We ran HLE17 on TiNH (F-43m) (+4.5% shear strain between [001] and [110]) and found that its calculated band-gap energy is 0.7 eV. We ran PBEsol on BaPt2P4 (Immm, no. 71) and found that its formation energy per atom is -0.8 eV/atom.